| compound | symmetry | system | functional | remark | result |
|---|---|---|---|---|---|
| germanium-doped tetragonal Hf0.5Zr0.5O2 (P42/nmc) with 3.12% of cation sites taken by Ge and 3.12% of O sites empty without charge compensation | - | fully relaxed Zr16Hf15GeO62 supercell, one special quasi-random structure | r2SCAN+rVV10 | - | unit-cell volume per cation site 33.27 Å^3 |
| pseudomorphic V on Rh(111) | - | - | RPBE | the same calculation in r2SCAN+rVV10 missed its lab check on wetting | energy per atom to add ML 1, referenced to strain-free bulk metal (negative if wetting) 0.00 eV; incremental formation energy per atom of layer 2 vs. unstrained bulk metal -0.13 eV; incremental formation energy per atom of layer 3 vs. unstrained bulk metal 0.12 eV; Δγ for the first monolayer, bulk-metal reference -0.01 J/m^2; first-layer binding energy per atom with respect to isolated gas-phase atoms (positive if bound) 4.84 eV; energy of the substrate-capped first monolayer relative to the uncapped overlayer, per film atom -1.13 eV |
| non-crystalline SiO2 with free OH at an areal density of 1.4 nm⁻² | - | etch step (*O)SiF3 + HF(g) + H2O(g) → *OH + H2O(g) + SiF4(g) (HF breaking the last Si-O back bond, with H2O as the proton's relay; once the site has reacted with 2 HF), Si site with initial Si-F bond lengths of 1.56, 1.57 and 1.58 Å and Si-O of 1.59 Å, cleavage of the 1.59 Å bond, 1.45 nm² surface cell | HSE06-D3(BJ)//r2SCAN+rVV10 with a ωB97M-V cluster correction | r2SCAN+rVV10 missed its lab check on barriers; a higher saddle may lie on the way; one patch of a glass that a learned potential made; one site of one small amorphous model; the saddle covers only a later part of the step; the saddle covers only part of the step; the surface is metastable, as it has a lower form | reverse activation energy relative to the adsorbed products 0.53 eV |
| Ti | P63/mmc, #194 | B in an interstitial position, minimum-energy position, 6 Ti around B, α-B (rhombohedral) as the B source | r2SCAN+rVV10 on rescaled r2SCAN geometries | the same calculation in r2SCAN missed its lab check on heats of solution | E_sol (no ZPE) -0.39 eV |
| cubic SrTiO3 | - | W in an interstitial position, each chemical potential set to the energy per atom of the pure element | r2SCAN with HSE06 band edges | a lower state may be missing; an unsure finite-size correction; not checked against measurements | formation energy for EF in the middle of the band gap 0.94 eV; stable charge state q at midgap EF 6 e |
| Si(nPr)(OMe)3 adsorbed on bare α-MoO3(010) | - | associative (non-dissociative) adsorption at 0.77 nm⁻² | r2SCAN+rVV10 | not checked against measurements; at best metastable, as a reacted form is lower in r2SCAN+rVV10 | adsorption energy (negative if bound) -0.54 eV |
| MoOCl2* → MoCl2* + O* on the Si-terminated Mo5Si3(110) surface | - | - | harmonic transition-state theory on r2SCAN+rVV10//rev-vdW-DF2 | the same calculation in rev-vdW-DF2 missed its lab check on barriers | lg(k_fwd/s⁻¹) at 200 °C 4.5; lg(k_fwd/s⁻¹) at 300 °C 6.1; lg(k_fwd/s⁻¹) at 400 °C 7.1; log10(k_rev/s⁻¹) at 300 °C, per site at unit coverages -0.5 |
| SiF4 on the bare (110) surface of rutile SnO2 | - | associative (non-dissociative) adsorption at 0.78 nm⁻² | r2SCAN+rVV10 | at best metastable, as a reacted form is lower in r2SCAN+rVV10 | Bader charge on the adsorbate (net, positive for electron loss) -0.02 e; shift in the local vacuum level above the surface upon adsorption 0.72 eV |
| monoclinic HfO2 | P21/c | Ce on Hf's site | DD-RSH-CAM | less sure for a partly filled d or f shell; not checked against measurements | trap level Et − Ev (0/-) 4.45 eV; trap depth Ec − Et (0/-) 2.34 eV |
| two-atom system of uncharged H and Zn in free space | - | CM-frame energies, classical scattering off the repulsive wall of the lowest electronic state found | scalar-relativistic Hartree-Fock | not checked against measurements | σMT(E = 100 eV) 0.761 Å²; σMT(E = 300 eV) 0.348 Å²; σMT(E = 1000 eV) 0.127 Å²; σMT(E = 3000 eV) 0.0391 Å² |
| isolated Bi atom on a suspended pristine 1H-WS2 monolayer | - | - | r2SCAN+rVV10 | not checked against measurements; assumes that the spin changes freely | through-sheet diffusion barrier from where the atom lands 9.06 eV |
| a-InGaZnO (In:Ga:Zn = 3:1:1) | - | O atom (bonded to 4 In at 2.07 to 2.33 Å), defect-free, melt-quenched sample 1 | r2SCAN with semicore states | such values missed their lab check; a learned potential made the glass | nuclear quadrupole coupling constant C_Q of ¹⁷O -1.79 MHz |
| bare Si(100) slab with p(2×2) dimer buckling | - | O atom (bonded to S, and to Si of the surface) of intact adsorbed SOCl2, adsorbate coverage of 0.85 per nm² | PBEsol ΔSCF on r2SCAN+rVV10 geometries | its lab check passed, but had no case like this; at best metastable, as a reacted form is lower; a bond of the surface opens; less sure, as electrons probably drifted into a level that the hole pulls down | BE(O 1s) relative to E_vac of the surface prior to adsorption (single-line experimental calibration) 537.17 eV |
| low-density a-InGaZnO4 (ρ = 4.75 g/cm³) | - | O atom (bonded to 2 In and 1 Ga; 3.80 Å from the defect) at interstitial H (charge -1; as a hydroxyl; nearest metals Zn at 2.3 Å, Ga at 2.3 Å, In at 2.6 Å, In at 2.8 Å and In at 2.8 Å) | r2SCAN | such values missed their lab check; a learned potential made the glass; it may ionize in a larger cell; metals trap two of the electrons, and in HSE06 such forms are almost never as stable as charge +1; includes a lasting rearrangement of the glass | nuclear quadrupole coupling constant C_Q of ¹⁷O 4.64 MHz; quadrupole asymmetry parameter η 0.61 |
| two-atom system of uncharged Xe and Au in free space | - | lowest state found, impact parameter b = 0, vs. Ecm | scalar-relativistic ωB97M-V | not checked against measurements | closest-approach distance at 1000 eV 0.778 angstrom; closest-approach distance at 3000 eV 0.572 angstrom |
| hydrogenated amorphous silicon carbide (SiC:H) with 42% H (modelled as Si40C44H60) | - | one HCl molecule, at one cell's bottleneck, centred 1.55 Å from the nearest atom of the undisturbed glass, closest contact H to H 1.39 Å | transition-state theory on r2SCAN+rVV10 | not checked against measurements; the glass is a bond-switching model; for the intact gas, which may also react with the glass; uncertain by an order of magnitude or more; a real film may be far more permeable | base-10 logarithm of the gas permeability of that cell in mol/(m·s·Pa) at 25 °C in the dilute limit -39.5; base-10 logarithm of the gas permeability of that cell in mol/(m·s·Pa) at 200 °C in the dilute limit -30.7; base-10 logarithm of the gas permeability of that cell in mol/(m·s·Pa) at 400 °C in the dilute limit -26.2 |
| gaseous ReCl2 | - | name: rhenium dichloride | binary-encounter-Bethe (BEB) theory on Hartree-Fock orbitals with an ωB97M-V threshold | not checked against measurements; Hartree-Fock's electronic state may differ from DFT's | Maxwellian electron-impact ionization rate coefficient at Te = 2 eV 2.8e-16 m³/s; Maxwellian electron-impact ionization rate coefficient at Te = 3 eV 2.4e-15 m³/s; Maxwellian electron-impact ionization rate coefficient at Te = 5 eV 1.6e-14 m³/s; Maxwellian electron-impact ionization rate coefficient at Te = 10 eV 8.3e-14 m³/s |
| O2 adsorbed on Al/Sc-terminated Al3Sc(111) | - | - | rev-vdW-DF2 | some starts fell apart, so it may be short-lived | shortest adsorbate-to-substrate O–Sc bond distance 1.97 angstrom; shortest adsorbate-to-substrate O–Al bond distance 1.92 angstrom; intra-adsorbate O–O bond length 1.56 angstrom |
| 4H-SiC | - | W in an interstitial position, 4H polytype, charge 0, atom: Si with 4 C at 1.78 to 1.88 Å, 4.0 Å from the defect | r2SCAN | - | QTAIM atomic charge of Si in the ground state 2.79 e; Δq_Bader(Si) relative to the pristine bulk 0.05 e |
| the gas-phase reaction CH3CHCCCH2 → CH2CHCCCH2 + H | - | - | a collision-limit estimate on CCSD(T)//PBE0-D3(BJ) with Lindemann falloff | not checked against measurements | log10 of an upper bound on the rate constant in s⁻¹ at 300 °C, in 100 Pa of N2 -13.0 |
| the aqueous cleavage of the Si-O bond of SiF3-OB(OH)3⁻ (a cluster model of borosilicate glass) by water (helped by H3PO4) | - | 3 further explicit waters, etchant at 1 mol/L, associative path | ωB97M-V/C-PCM//B3LYP-D4 | this method missed its lab check | activation free energy at 25 °C (largest rise from the reactants or any earlier minimum) 32.1 kJ/mol; common logarithm of the transition-state theory (TST) rate per bond per second in 1 molar etchant at 25 °C 7.2 |
| bulk crystalline AlF3 | R-3c | etch reaction AlF3(s) + N2H4(g) → AlF3(N2H4)(g) | HSE06-D3(BJ)//r2SCAN+rVV10 | only r2SCAN+rVV10 has a lab check's verdict | overall energy of reaction per atom etched 1.33 eV |
| reaction Co(acac)3(g) + 3 Al(CH3)2Cl(g) → CoAl(s) + 1/2 AlCl3(g) + 3/2 AlCl(g) + 21/4 C2H4(g) + 6 CO(g) + 9/2 CH4(g) | - | acac: acetylacetonate | optB88-vdW//rev-vdW-DF2 | this method missed its lab check, putting depositions too far uphill | reaction energy from total electronic energies 10.29 eV; Gibbs free energy of reaction at 200 °C and 1 bar partial pressure of each gas 0.01 eV; Gibbs free energy of reaction at 300 °C and 1 bar partial pressure of each gas -1.93 eV; Gibbs free energy of reaction at 400 °C and 1 bar partial pressure of each gas -3.84 eV |
| a-InGaZnO (In:Ga:Zn = 1:2:1) | - | O atom (neighbours Ga at 1.83 Å (which has 4 O), Zn at 1.99 Å (4 O), In at 2.13 Å (5 O)), quenched sample #2, defects: none, rearranged to lower energy, broadening: 1 eV, energy calibration: measured ZnO peak | LAK with a full core hole on r2SCAN geometries | such values missed their lab check; a learned potential made the glass | O K-edge absorption threshold (taken at a cross-section of 0.25 Mb) 531.80 eV; center of gravity of the O K-edge absorption from 528 to 548 eV 538.27 eV; 1st peak energy in O K-XANES (of 2 peaks) 533.2 eV; energy position of oxygen K-edge XANES peak 2 of 2 537.4 eV |